Computed values

Calculations on gaseous BOI⁻ (doublet, anion of: iodooxoboron) with ωB97X-D3(BJ) yield a zero-point energy EZP of 0.143 eV. Calculations on gaseous Ga(NH2)2⁺ (singlet, cation of: diamidogallium) with ωB97X-D3(BJ) yield a zero-point energy EZP of 1.374 eV, a lowest harmonic frequency of 134 cm-1 and a maximum harmonic vibrational wavenumber of 3700 cm-1. Calculations on gaseous BBr3⁺ (doublet, cation of: boron tribromide) with ωB97X-D3(BJ) yield a zero-point energy EZP of 0.158 eV. Calculations on gaseous LaCp3⁻ (doublet, anion of: tris(cyclopentadienyl)lanthanum) with ωB97X-D3(BJ) yield a zero-point energy EZP of 6.794 eV. Calculations on gaseous nBuSH⁻ (doublet, in loosely held pieces, anion of: 1-butanethiol) with ωB97X-D3(BJ) (remark: the ion is at best metastable) yield a zero-point energy EZP of 3.386 eV. Calculations on gaseous PFCl2⁻ (doublet, anion of: dichlorofluorophosphine) with ωB97X-D3(BJ) yield a zero-point energy EZP of 0.111 eV. With ωB97X-D3(BJ), we obtain for gaseous AsClBr2 (name: dibromochloroarsine) a zero-point energy EZP of 0.090 eV. Calculations on gaseous Pd(O2CH)⁻ (singlet, rearranged, anion of: (formato)palladium) with ωB97X-D3(BJ) yield a zero-point energy EZP of 0.597 eV, a lowest harmonic frequency of 86 cm-1 and a maximum harmonic vibrational wavenumber of 2787 cm-1. With ωB97X-D3(BJ), we obtain for gaseous InCl3(PMe3)⁻ (doublet, anion of: trichloro(trimethylphosphine)indium) a zero-point energy EZP of 3.203 eV. Calculations on gaseous Al(SiCl3)Cl2⁻ (doublet, anion of: dichloro(trichlorosilyl)aluminium) with ωB97X-D3(BJ) yield a zero-point energy EZP of 0.240 eV, a lowest harmonic frequency of 21 cm-1 and a maximum harmonic vibrational wavenumber of 554 cm-1. With ωB97X-D3(BJ), we obtain for gaseous GeH2(AsH3)⁻ (doublet, rearranged, anion of: (arsine)dihydridogermanium) a zero-point energy EZP of 0.900 eV, a lowest harmonic frequency of 53 cm-1 and a maximum harmonic vibrational wavenumber of 2249 cm-1. Calculations on gaseous WO2(NH2)⁺ (singlet, cation of: amidodioxotungsten) with ωB97X-D3(BJ) yield a zero-point energy EZP of 0.898 eV, a lowest harmonic frequency of 244 cm-1 and a maximum harmonic vibrational wavenumber of 3601 cm-1. With ωB97X-D3(BJ), we obtain for gaseous [(TaF5)2]⁺ (doublet, cation of: tantalum pentafluoride dimer) a zero-point energy EZP of 0.649 eV. With ωB97X-D3(BJ), we obtain for gaseous Ir(EtCp)2⁺ (singlet, cation of: bis(ethylcyclopentadienyl)iridium) a zero-point energy EZP of 7.804 eV. With ωB97X-D3(BJ), we obtain for gaseous SnF4(SMe2)⁻ (doublet, anion of: (dimethyl sulfide)tetrafluorotin) a zero-point energy EZP of 2.296 eV. With ωB97X-D3(BJ), we obtain for gaseous POBr2 (name: dibromooxophosphorus) a zero-point energy EZP of 0.172 eV. With ωB97X-D3(BJ), we obtain for gaseous Nb(NEt2)2⁻ (triplet, anion of: bis(diethylamido)niobium) a zero-point energy EZP of 7.496 eV. With ωB97X-D3(BJ), we obtain for gaseous CH2=CF⁺ (singlet, cation of: 1-fluorovinyl radical) a zero-point energy EZP of 0.819 eV, a lowest harmonic frequency of 344 cm-1 and a maximum harmonic vibrational wavenumber of 3174 cm-1. Calculations on gaseous Si(NMe2)(OH) (name: (dimethylamido)(hydroxo)silicon) with ωB97X-D3(BJ) yield a zero-point energy EZP of 2.671 eV. With ωB97X-D3(BJ), we obtain for gaseous YCl2(OEt)⁺ (doublet, cation of: dichloro(ethoxo)yttrium) a zero-point energy EZP of 1.864 eV. Calculations on gaseous RhCp(C2H4)2⁻ (doublet, anion of: (cyclopentadienyl)bis(ethylene)rhodium) with ωB97X-D3(BJ) (remark: the ion is at best metastable) yield a zero-point energy EZP of 5.125 eV. With ωB97X-D3(BJ), we obtain for gaseous AlH3(thf) (name: trihydrido(tetrahydrofuran)aluminium) a zero-point energy EZP of 3.833 eV. Calculations on gaseous B(CO) (name: carbonylboron) with ωB97X-D3(BJ) yield a zero-point energy EZP of 0.263 eV. With ωB97X-D3(BJ), we obtain for gaseous Nb(NMe2)3⁻ (quartet, anion of: tris(dimethylamido)niobium) (remark: a ground state's spin is unsure) a zero-point energy EZP of 6.545 eV.